| crystal | symmetry | system | functional | remark | result |
|---|---|---|---|---|---|
| MgZn7Se8 | F-43m | Ca on Zn's site, an ordered alloy, on the 4b site with 4 Se neighbours at a mean 2.47 Å, in the growth that favours it most, with chemical potentials relative to the elements of -4.59 eV for Ca and -1.67 eV for Zn | r2SCAN with HSE06 band edges | not checked against measurements | E_form at the VBM (q = +2) 1.66 eV; E_form at the VBM (q = 0) 1.15 eV; E_form (E_F at midgap) 1.15 eV |
| rock-salt lead selenide | Fm-3m, No. 225 | Ga dopant on a Pb site, dopant-favourable growth limit, (Δμ_Ga, Δμ_Pb) = (-0.02, 0) eV with respect to the elements | r2SCAN+rVV10 with HSE06 band edges | not checked against measurements | E_form at the VBM (q = +1) 0.51 eV; E_form at the VBM (q = 0) 1.22 eV; E_form at the VBM (q = -1) 1.38 eV; E_form (E_F at midgap) 0.87 eV |
| galena (lead sulfide) | Fm-3m, No. 225 | Bi dopant on a Pb site, dopant-favourable growth limit, (Δμ_Bi, Δμ_Pb) = (0, -0.58) eV with respect to the elements | r2SCAN+rVV10 with HSE06 band edges + a hydrogenic model with r2SCAN's band mass | not checked against measurements | E_form at the VBM (q = 0) 0.42 eV |
| cubic BAs | F-43m | Li on B's site, in the growth that favours it most, with chemical potentials relative to the elements of -1.27 eV for Li and -0.24 eV for B | r2SCAN with HSE06 band edges | not checked against measurements | E_form at the VBM (q = 0) 3.44 eV; E_form at the VBM (q = -1) 3.90 eV; E_form at the VBM (q = -2) 4.91 eV; E_form (E_F at midgap) 2.99 eV |
| tetragonal magnesium fluoride | - | Ba dopant on a Mg site, dopant-favourable growth limit, (Δμ_Ba, Δμ_Mg) = (-1.15, 0) eV with respect to the elements | r2SCAN with HSE06 band edges + a polaron self-interaction correction | not converged with the cell's size; not checked against measurements | E_form at the VBM (q = +1) 0.95 eV |
| tetragonal lead titanate | P4mm, No. 99 | K in an interstitial position, at the chemical-potential limit giving the lowest formation energy, Δμ(K) = -1.68 eV (elemental reference) | r2SCAN with HSE06 band edges + a hydrogenic model with r2SCAN's band mass | a lower state may be missing; not checked against measurements | E_form at the VBM (q = 0) 5.67 eV |
| tetragonal barium titanate | P4mm, No. 99 | Br dopant on an O site, site 1b, first shell 2 × Ti at 2.05 Å on average, in the dopant's best-case growth limit, with Br at -2.98 eV and O at -4.87 eV versus their elemental reference phases | r2SCAN with HSE06 band edges + a hydrogenic model with r2SCAN's band mass | the perfect host is probably unstable at 0 K; not checked against measurements | E_form at the VBM (q = 0) 3.68 eV |
| silicon carbodiimide nitride | Aea2, No. 41 | Nb dopant on a Si site, μ_Nb − μ_Nb(elemental) = -2.85 eV, μ_Si − μ_Si(elemental) = -2.98 eV | r2SCAN with HSE06 band edges | the host itself is unstable; the chemical potentials are unsure; not converged with the cell's size; an unsure finite-size correction; not checked against measurements | E_form at the VBM (q = -3) 17.29 eV |
| sinoite (disilicon dinitride oxide) | - | Sr dopant on a Si site, using elemental reference phases for the atomic chemical potentials | DFT-HSE06 | not checked against measurements | E_form at the VBM (q = 0) 7.16 eV |
| GaAl3P4 (gallium aluminum phosphide) | P-43m, No. 215 | Co in an interstitial position, chemically ordered alloy, growth conditions giving the lowest formation energy, Δμ(Co) = -0.33 eV with respect to elemental Co | r2SCAN with HSE06 band edges | a lower state may be missing; an unsure finite-size correction; not checked against measurements | E_form at the VBM (q = +3) 1.33 eV |
| GaAlSb2 (gallium aluminum antimonide) | P-4m2, No. 115 | Cu dopant on an Al site, ordered phase of the alloy, optimal growth conditions for incorporation, chemical potentials of -0.11 eV (Cu) and -0.48 eV (Al) relative to their elemental references | r2SCAN+rVV10 with HSE06 band edges | not checked against measurements | E_form at the VBM (q = -1) 1.86 eV; E_form at the VBM (q = -2) 2.26 eV; E_form (E_F at midgap) 1.17 eV |
| InAlP2 (indium aluminum phosphide) | P-4m2, No. 115 | Li dopant on an Al site, dopant-favourable growth limit, (Δμ_Li, Δμ_Al) = (-1.19, -1.38) eV with respect to the elements | r2SCAN with HSE06 band edges + a polaron self-interaction correction | not checked against measurements | E_form at the VBM (q = -1) 2.90 eV |